First-principles data

Pt5In (P-62m); PET-OMat-S (machine-learned potential); frequency of the lowest Γ-point optical mode (negative values denote imaginary frequencies): 44.31 cm⁻¹
ordered Hg0.2Zn0.8S (I-4m2); r²SCAN; frequency of the lowest Γ-point optical mode (negative values denote imaginary frequencies): 26.28 cm⁻¹; average electronic part of the relative permittivity: 6.020; orientationally averaged refractive index in the long-wavelength limit: 2.454
Rb2NaAgTiSe4 (C222), under 4 GPa pressure; GGA-PBEsol; calculated minimum direct band gap: 1.127 eV
Zn2SeTe (P-4m2); LDA; calculated electronic band gap: 1.0 eV [experiment: ZnSe0.5Te0.5 (alloy, F-43m): band gap = 2.12 eV]